Computed values

Ir2Co5WB2 in C2/m by DFT-r2SCAN (remark: the magnetic order is undecided) → magnetic moment 0.75 Bohr magnetons per atom
HfCu2O4 in R-3m by DFT-r2SCAN → enthalpy of formation -1.75 eV atom⁻¹